1. Li2FeBr4 (space group Cmmm): r²SCAN ρ 3.98 g/cm^3, energy relative to competing phases 8 meV atom⁻¹, cohesion energy 3.18 eV atom⁻¹
2. NaMg3AlS5 (space group P1): r2SCAN+rVV10 ρ 2.65 g/cm^3, cohesion energy 4.09 eV atom⁻¹